At the G0W0@ωB97X-D3(BJ)//ωB97X-D3(BJ) level, gaseous TiH (name: titanium monohydride) (remark: not checked against measurements) shows an EB of occupied level 1 (numbered from the HOMO, degenerate levels grouped) of 6.5 eV, an EB of occupied level 2 (numbered from the HOMO, degenerate levels grouped) of 7.5 eV, an EB of occupied level 3 (numbered from the HOMO, degenerate levels grouped) of 9.3 eV and an EB of occupied level 4 (numbered from the HOMO, degenerate levels grouped) of 9.7 eV.

At the G0W0@ωB97X-D3(BJ)//ωB97X-D3(BJ) level, gaseous IrBr4 (name: iridium tetrabromide) (remark: not checked against measurements; a ground state's spin is unsure) shows an EB of occupied level 1 (numbered from the HOMO, degenerate levels grouped) of 9.2 eV, an EB of occupied level 2 (numbered from the HOMO, degenerate levels grouped) of 9.4 eV, an EB of occupied level 3 (numbered from the HOMO, degenerate levels grouped) of 9.8 eV, an EB of occupied level 4 (numbered from the HOMO, degenerate levels grouped) of 10.6 eV, an EB of occupied level 5 (numbered from the HOMO, degenerate levels grouped) of 10.9 eV and an EB of occupied level 6 (numbered from the HOMO, degenerate levels grouped) of 11.8 eV.

At the G0W0@ωB97X-D3(BJ)//ωB97X-D3(BJ) level, gaseous CoOBr2 (name: dibromooxocobalt) (remark: not checked against measurements) shows an EB of occupied level 1 (numbered from the HOMO, degenerate levels grouped) of 10.7 eV, an EB of occupied level 2 (numbered from the HOMO, degenerate levels grouped) of 10.9 eV, an EB of occupied level 3 (numbered from the HOMO, degenerate levels grouped) of 11.1 eV, an EB of occupied level 4 (numbered from the HOMO, degenerate levels grouped) of 11.1 eV, an EB of occupied level 5 (numbered from the HOMO, degenerate levels grouped) of 11.3 eV and an EB of occupied level 6 (numbered from the HOMO, degenerate levels grouped) of 11.4 eV.

At the G0W0@ωB97X-D3(BJ)//ωB97X-D3(BJ) level, gaseous Al(CF3) (name: (trifluoromethyl)aluminium) shows an EB of occupied level 1 (numbered from the HOMO, degenerate levels grouped) of 9.2 eV.